Simulation summary

Within rev-vdW-DF2, Al(C2H5)2(dmap) adsorbed on Al/Ni-terminated NiAl(110) (dmap: 1-dimethylamino-2-propoxide) is found to have a shortest adsorbate-to-substrate Al–Ni bond distance of 2.49 angstrom, a minimum Al-Al bond length between adsorbate and surface of 2.99 angstrom, a shortest adsorbate-to-substrate O–Al bond distance of 1.88 angstrom, a shortest adsorbate-to-substrate N–Al bond distance of 2.23 angstrom, an intra-adsorbate Al–C bond length of 2.01 angstrom and a d_max(C-C) within the adsorbate of 1.53 angstrom.